First-principles data

| compound | space group | method | enthalpy of formation [eV atom⁻¹] |
|---|---|---|---|
| Y4Cu2ZnGa | R-3m | r2SCAN | -0.4 |